Crystal & Symmetry & Case & Functional & Remark & ε$_{s}$ & expt. \\
\hline
4H-SiC & P63mc & - & r2SCAN & - & 10.0 & static permittivity = 9.7 (4H, 300 K) \\
TiPBr & P3m1 & -0.5% biaxial strain in the (0001) plane & PBE+D3(BJ) & doubtful & 28.6 & - \\
ordered Mg$_{0.75}$Cd$_{0.25}$O & Pm$\bar{3}$m & under 6 GPa & PBEsol & - & 15.5 & - \\
RbO$_{3}$Cl & R3m & - & PBE & - & 5.6 & - \\